{"compound": "Al3Ga3N5P", "space_group": "Cm", "method": "MACE-MPA-0 (machine-learned potential)", "remark": "without LO-TO splitting", "top zone-centre optical mode [1/cm]": 708}
{"compound": "Al4Se3S", "space_group": "P3m1", "system": "+1.5% (0001) biaxial strain", "method": "PET-OMAD-S+D3(BJ) (machine-learned potential)", "strain energy [meV atom⁻¹]": 3.557, "mean in-plane stress (negative in compression) [GPa]": 1.647}